DFT results

We ran DFT-r2SCAN on CoAsP (P21/c, #14) and found that its pressure coefficient of the band gap dE_g/dP is 0.5 meV/GPa, its calculated V(dE_g/dV) is -0.07 eV, its calculated dE_g^dir/d ln V is 0.26 eV and its modulus of hydrostatic compression is 157 GPa. We ran DFT-r2SCAN on BaHfOS2 (P4/mmm, #123) and found that its pressure coefficient of the band gap dE_g/dP is -18.4 meV/GPa, its calculated V(dE_g/dV) is 1.80 eV, its calculated dE_g^dir/d ln V is 2.51 eV and its modulus of hydrostatic compression is 97.7 GPa. When BaPt(AsO4)2 (C2/m, #12) is calculated with DFT-r2SCAN, the pressure coefficient of the band gap dE_g/dP is 29.9 meV/GPa, the calculated V(dE_g/dV) is -1.70 eV, the calculated dE_g^dir/d ln V is -2.84 eV and the modulus of hydrostatic compression is 56.7 GPa. When La3MnFeS7 (lanthanum manganese iron sulfide) (P63, #173) is calculated with DFT-r2SCAN, the pressure coefficient of the band gap dE_g/dP is 0.7 meV/GPa, the calculated V(dE_g/dV) is -0.04 eV, the calculated dE_g^dir/d ln V is -0.08 eV, the d ln M/d ln V is 0.17 and the modulus of hydrostatic compression is 59.2 GPa. When Na6OsO6 (sodium osmium oxide) (R-3, #148) is calculated with DFT-r2SCAN, the pressure coefficient of the band gap dE_g/dP is -12.4 meV/GPa, the calculated V(dE_g/dV) is 0.57 eV, the calculated dE_g^dir/d ln V is 0.59 eV, the d ln M/d ln V is 0.08 and the modulus of hydrostatic compression is 45.7 GPa. When Sc(NH3)Cl3 (P-1, #2) is calculated with r²SCAN+rVV10, the pressure coefficient of the band gap dE_g/dP is -130 meV/GPa, the calculated V(dE_g/dV) is 2.07 eV, the calculated dE_g^dir/d ln V is 2.03 eV and the modulus of hydrostatic compression is 15.9 GPa. When Cu2Mg11O13 (copper magnesium oxide) (C2/m, #12) is calculated with DFT-r2SCAN, the pressure coefficient of the band gap dE_g/dP is -14.1 meV/GPa, the calculated V(dE_g/dV) is 2.22 eV, the calculated dE_g^dir/d ln V is 1.85 eV, the d ln M/d ln V is -0.12 and the modulus of hydrostatic compression is 158 GPa. We ran DFT-r2SCAN on Pr3WO6Cl3 (P63/m, #176) (remark: 4f levels left out) and found that its pressure coefficient of the band gap dE_g/dP is 12.9 meV/GPa, its calculated V(dE_g/dV) is -1.36 eV, its calculated dE_g^dir/d ln V is -1.44 eV and its modulus of hydrostatic compression is 105 GPa. We ran DFT-r2SCAN on Ba3Bi2O8 (R-3m) and found that its pressure coefficient of the band gap dE_g/dP is 11.7 meV/GPa, its calculated V(dE_g/dV) is -0.73 eV, its calculated dE_g^dir/d ln V is -0.73 eV and its modulus of hydrostatic compression is 62.4 GPa. When NaAsF6 (Fm-3m, #225) is calculated with DFT-r2SCAN, the pressure coefficient of the band gap dE_g/dP is 70.6 meV/GPa, the calculated V(dE_g/dV) is -1.81 eV, the calculated dE_g^dir/d ln V is -1.81 eV and the modulus of hydrostatic compression is 25.6 GPa. When Ba2NbN3 (barium niobium nitride) (C2/c, #15) is calculated with DFT-r2SCAN, the pressure coefficient of the band gap dE_g/dP is -19.1 meV/GPa, the calculated V(dE_g/dV) is 1.27 eV, the calculated dE_g^dir/d ln V is 1.12 eV and the modulus of hydrostatic compression is 66.3 GPa. When C18H10FeN6Pd (Pnnm) is calculated with r²SCAN+rVV10, the pressure coefficient of the band gap dE_g/dP is 38.4 meV/GPa, the calculated V(dE_g/dV) is -0.96 eV, the calculated dE_g^dir/d ln V is -0.95 eV and the modulus of hydrostatic compression is 24.9 GPa. When BaZn2(AsO4)2 (P21/c) is calculated with DFT-r2SCAN, the pressure coefficient of the band gap dE_g/dP is 39.2 meV/GPa, the calculated V(dE_g/dV) is -2.02 eV, the calculated dE_g^dir/d ln V is -2.02 eV and the modulus of hydrostatic compression is 51.6 GPa. When Y2MgVO6 (yttrium magnesium vanadium oxide) (C2/m, #12) is calculated with r²SCAN+U, the pressure coefficient of the band gap dE_g/dP is -7.7 meV/GPa, the calculated V(dE_g/dV) is 1.19 eV, the calculated dE_g^dir/d ln V is 1.33 eV, the d ln M/d ln V is 0.38 and the modulus of hydrostatic compression is 155 GPa. We ran r²SCAN+rVV10 on BaTe2 (barium telluride) (C2/c, #15) and found that its pressure coefficient of the band gap dE_g/dP is -5.0 meV/GPa, its calculated V(dE_g/dV) is 0.13 eV, its calculated dE_g^dir/d ln V is 0.48 eV and its modulus of hydrostatic compression is 26.7 GPa. When Mg2In3VS8 (magnesium indium vanadium sulfide) (R-3m, #166) is calculated with DFT-r2SCAN, the pressure coefficient of the band gap dE_g/dP is -11.6 meV/GPa, the calculated V(dE_g/dV) is 0.87 eV, the calculated dE_g^dir/d ln V is 0.83 eV, the d ln M/d ln V is 0.24 and the modulus of hydrostatic compression is 75.1 GPa.